* aluminium [Fm-3m], freestanding (111) thin film (t = 3.91 nm), 17 atomic layers, 300 K, current along [10-1]: r2SCAN (remark: not checked against measurements) ballistic conductance per width (Fermi level shifted by -0.2 eV) 57.5 G₀/nm, ballistic conductance per width (Fermi level shifted by -0.1 eV) 56.9 G₀/nm, ballistic conductance per width (Fermi level shifted by +0.1 eV) 59.2 G₀/nm, ballistic conductance per width (Fermi level shifted by +0.2 eV) 60.4 G₀/nm
* sphalerite zinc telluride, Cl_Te defect, with the pure elements as reservoirs: HSE06 (remark: not checked against measurements) formation energy with Fermi level in mid gap 0.15 eV, most stable charge with Fermi level in mid gap 1 e, formation energy with Fermi level at valence band top (charge +1) -1.01 eV, formation energy with Fermi level at valence band top (charge -1) 2.54 eV
* cubic rocksalt (B1) GaN with magnesium and hafnium substituting 8.33% and 8.33% of the cations, respectively, stress-free, one quasi-random Ga40Mg4Hf4N48 cell: LDA (remark: not checked against measurements) lattice constant a 4.228 Å
* bare Ru(0001), trichloro(cyclopentadienyl)hafnium adsorbed on a full inhibitor layer of aniline (bound by aniline → C6H6N* + ½ H2; 1.9 per nm²), less one molecule per cell,, 1.57 nm² cell: transition-state theory on r2SCAN+rVV10 (remark: not checked against measurements; with estimated vibrations) Arrhenius activation energy of molecular desorption (250 °C) 2.63 eV, log10 of the prefactor of molecular desorption in s⁻¹ (250 °C) 19.1, log10 of the rate constant of molecular desorption in s⁻¹ (150 °C) -12.2, log10 of the rate constant of molecular desorption in s⁻¹ (250 °C) -6.2, log10 of the rate constant of molecular desorption in s⁻¹ (350 °C) -2.2
* beta-trisilicon tetranitride, P_N defect, on the N site with 3 Si neighbours at a mean 1.74 Å, net spin 0 μB at charge 0 and 1 μB at charge -1: r2SCAN + one-dimensional multiphonon theory with HSE06 coupling (remark: one charge is never the lowest (negative U); from an extrapolated curve; such values missed their lab check badly, and real capture can be far faster) direct multiphonon capture cross-section at 300 K (electron capture at charge 0) 1.6e-17 cm²
* third transition state in the aqueous cleavage of the Si-O bond of Si(OSiH3)2F-OSiH3 (a cluster model of SiO2) by HF with H3PO4, 3 further explicit waters, etchant at 1 mol/L, its parts already together, associative path; at this point: Si-O breaks: ωB97M-V/SMD//B3LYP-D4 Si-O Wiberg bond order (bond to the leaving group) 0.28, intrinsic atomic orbital charge on the central Si 1.99 e, intrinsic atomic orbital charge on the leaving O -0.86 e
* Gd-doped tetragonal (P42/nmc) Hf0.5Zr0.5O2 with Gd on 6.25% of cation sites and compensating vacancies on 1.56% of O sites, clamped to the polar phase's (111) plane at -3% biaxial strain, in its own lowest orientation, one quasi-random Hf15Zr15Gd2O63 cell: r2SCAN+rVV10 (remark: the tetragonal cell is distorted, and is tetragonal only on average) density 8.224 g/cm³, effective polar phonon frequency 273 cm-1
* amorphous In2O3, In atom (bonded to 5 O; 3.91 Å from the defect) at interstitial H (charge -1; as a hydroxyl; nearest metals In at 2.6 Å, In at 2.6 Å, In at 2.8 Å, In at 2.9 Å and In at 3.0 Å): r2SCAN (remark: not checked against measurements; a learned potential made the glass; it may ionize in a larger cell; metals trap two of the electrons, and in HSE06 such forms are almost never as stable as charge +1; includes a lasting rearrangement of the glass; without the cell's charged background, about 0.2 eV higher per unit of positive charge; with the core hole its sign may differ) initial-state In 1s binding-energy shift (relative to its element's mean in the defect-free film) 0.23 eV, initial-state In 1s binding-energy shift (relative to the same atom without the defect) 0.10 eV
* Al(N(CH3)2)(CH3)2 adsorbed on Mo(110): detailed balance with unit sticking on optB88-vdW//rev-vdW-DF2 (remark: the same calculation in rev-vdW-DF2 missed its lab check on binding energies; some starts fell apart, so it may be short-lived) log10 of the desorption rate constant in s⁻¹ (200 °C) -6.4, log10 of the desorption rate constant in s⁻¹ (300 °C) -2.0, log10 of the desorption rate constant in s⁻¹ (400 °C) 1.1
* aqueous cleavage of the Si-H bond of Si(SiH3)3-H (a cluster model of silicon) by water (helped by F⁻), 3 further explicit waters, etchant at 1 mol/L, associative path: PBE0-D3(BJ)/SMD//B3LYP-D4 (remark: this method missed its lab check) Gibbs energy barrier at 25 °C (largest rise from the reactants or any minimum reached first) 132.9 kJ/mol, log10 of the Eyring rate per bond in s⁻¹ (25 °C, 1 mol/L of etchant) -10.5
* non-crystalline TiO2 with 4.1 surface OH groups per square nanometer, reaction Hf(NMe2)4 → Hf(NMe2)3* + NMe2* (Hf(NMe2)4 = tetrakis(dimethylamido)hafnium), 1.46 nm² cell: rev-vdW-DF2//r2SCAN+rVV10 (remark: r2SCAN+rVV10 missed its lab check on barriers; one patch of a glass that a learned potential made) activation barrier (from the adsorbed state) 0.83 eV, transition-state energy (relative to the separated reactants) -1.18 eV
* HfO2 in the polar orthorhombic Pca2_1 structure with Gd replacing 3.12% and Sc replacing 3.12% of the cations, charge-balanced by vacancies on 1.56% of the O sites, stress-free, one quasi-random Hf30GdScO63 cell, lowest unconstrained path found for polarization reversal in 32 formula units: r2SCAN+rVV10 (remark: not checked against measurements) switching barrier 48.5 meV per formula unit
* the gas-phase reaction Mo(iPr-amd)3 + H2 → MoH(iPr-amd)2 + HiPr-amd, iPr-amd: N,N'-diisopropylacetamidinato: r2SCAN-D4//PBE0-D3(BJ) (remark: not checked against measurements; the saddle lies below the separated products; oxidative addition wasn't searched) activation enthalpy at 298 K (one step, from separated reactants) 98.7 kJ/mol
* CH3N(CH2)CH3/Rh(111) adsorption system: rev-vdW-DF2 (remark: this method missed its lab check) formation energy (against CH4(g), NH3(g) and H2(g)) 1.65 eV
* one Y atom on free-standing monolayer 1T-SnS2 with one S vacancy in the upper face, at its deepest site: r2SCAN+rVV10 height above the sheet's mid-plane 0.27 Å, Bader charge of Y 1.97 e, Hirshfeld moment of Y 0.03 μB, net spin moment 1 μB, shortest Y-S distance 2.67 Å, shortest Y-Sn distance 3.33 Å
* gaseous FeH(CO)3⁺, triplet, cation of: tricarbonylhydridoiron: ωB97M-V//ωB97X-D3(BJ) (remark: the singlet is spin-contaminated, so the true gap is probably about twice this) electronic energy of the singlet relative to the triplet 0.48 eV
* the gas-phase reaction SiFI3 → SiFI2 + I: rev-vdW-DF2//PBE0-D3(BJ) reaction enthalpy at 298 K 269.0 kJ/mol
* S-substituted amorphous HfO2 (0.8 O/nm² replaced, initially bare surface), 1.20 nm² cell: r2SCAN+rVV10 (remark: one patch of a glass that a learned potential made) shift of the vacuum level from the unmodified surface (against the potential deep in the slab) 0.07 eV
* Ta(CH3)Cl4* + H* -> TaCl4* + CH4* step on the Al-terminated Al3Ta(110) slab: harmonic transition-state theory on optB88-vdW//rev-vdW-DF2 (remark: the same calculation in rev-vdW-DF2 missed its lab check on barriers; the program warned about an electronic state) log10 of the backward rate constant in s⁻¹ (300 °C, per site at unit coverages) -5.4
* gas-phase reaction ZnEt2(SMe2) → ZnEt2 + Me2S: CCSD(T)//PBE0-D3(BJ) (remark: not checked against measurements) bond dissociation enthalpy at 298 K 30.8 kJ/mol
* gas-phase dissociation Si2H5(NiPr2) → SiH3SiH2N(CH(CH3)2)CHCH3 + CH3, parent molecule: (diisopropylamino)disilane: r2SCAN-D4//ωB97X-D3(BJ) (remark: not checked against measurements) bond dissociation energy at 0 K 3.01 eV
* gas-phase fragmentation of the InF(NH2)2⁻ anion to InF(NH2)⁻ and neutral NH2: ωB97M-V//ωB97X-D3(BJ) (remark: not checked against measurements) dissociation energy at 0 K 1.57 eV
* O at an interstitial site in amorphous In-Ga oxide (In:Ga = 1:2 at. ratio), at a site where it rests at charge 0 as a peroxide ion, with O bonded to Ga at 1.95 Å, In at 2.20 Å, and O bonded to Ga at 2.02 Å, In at 2.17 Å, Fermi level at the conduction band minimum, against ½O2: HSE06 (remark: a learned potential made the glass; not checked against measurements, and a related check on crystals missed; a single hole may be bound too weakly; one site in one model) formation energy (charge -1) -0.40 eV
* gaseous Si(OH)(OtBu), name: (tert-butoxo)(hydroxo)silicon: ωB97M-V//ωB97X-D3(BJ) change in the cation's energy on relaxing from the neutral's geometry -0.64 eV
* IrF6/Ir(111) adsorption system: rev-vdW-DF2 (remark: this method missed its lab check) adsorption energy (negative if bound) -2.34 eV, formation energy (against Ir(s), HF(g) and H2(g)) 3.65 eV
* ruthenium monosilicide [Pm-3m], H at a vacancy trap on the Ru sublattice: r2SCAN (remark: not checked against measurements) log10 of the vacancies per host atom needed to trap half of the H (100 °C) -14.0, log10 of the vacancies per host atom needed to trap half of the H (400 °C) -7.9, log10 of the vacancies per host atom needed to trap half of the H (800 °C) -5.0
* Pca2₁ ZrO2 with 6.25% In on cation sites, compensated by vacancies on 1.56% of O sites, (111) film at 0% biaxial strain, one quasi-random Zr30In2O63 cell: r2SCAN+rVV10 (remark: not checked against measurements) lattice constant a 5.276 Å, lattice constant b 5.069 Å, lattice constant c 5.096 Å
* 2H-WS2 [P63/mmc], interstitial Ar: HSE06 distance from the Ar atom to its nearest neighbour, S (charge 0) 2.65 Å
* Mo substituting for one Al atom in the top layer of Al/Ir-terminated IrAl(110): BEEF-vdW on rescaled rev-vdW-DF2 geometries (remark: the same calculation in rev-vdW-DF2 missed its lab check on pure metals) substitution energy (Mo taken from solid Mo, Al returned to solid Al) 2.36 eV, segregation energy (from the like site 4.4 Å deep, negative if this site is favored) -1.06 eV
* monoclinic zirconium(IV) oxide, F_O-V_O complex, charge 0, spin 1/2, on the O site with 4 Zr at a mean 2.21 Å and the O site with 3 Zr at a mean 2.09 Å, about C1 symmetry, nucleus: Zr with 5 O at 2.11 to 2.23 Å and 1 F at 2.23 Å, with the most spin: PBEsol on HSE06 geometries (remark: hardly checked against measurements for such a metal; the orbital term is left out, and may be large; the isotropic part lacks core polarization) axial ⁹¹Zr hyperfine coupling b (A∥ = a + 2b) -9.73 MHz
* non-crystalline SiO2 with 4.1 surface OH groups per square nanometer, reaction O-H* + Mo(cht)(CO)3 → O-Mo(CO)3(cht·H)* (Mo(cht)(CO)3 = tricarbonyl(cycloheptatriene)molybdenum) at a full inhibitor layer of butylphosphonic acid (bound by BuPO3H2 + OH* → PC4H10O3* + H2O; 3.4 per nm²), less one molecule per cell,, 1.45 nm² cell: HSE06-D3(BJ)//r2SCAN+rVV10 (remark: not checked against measurements; one patch of a glass that a learned potential made; the slab has a lower form) transition-state energy (relative to the separated reactants) 0.66 eV, activation barrier (from the adsorbed state) 1.38 eV, shift of the transition-state energy by the inhibitor (inhibited less uninhibited surface, each at its best site) 0.69 eV, reaction energy (from the separated reactants to the adsorbed products) 0.62 eV
* isolated Zr⁰–Au⁰ atom pair, lowest electronic state found, relative to the separate atoms: scalar-relativistic PBE0 (remark: not checked against measurements) interaction energy (1.4 Å apart) 40.08 eV, interaction energy (1.5 Å apart) 25.18 eV, interaction energy (1.6 Å apart) 15.53 eV, interaction energy (1.8 Å apart) 4.989 eV, interaction energy (2 Å apart) 0.253 eV, interaction energy (2.2 Å apart) -1.854 eV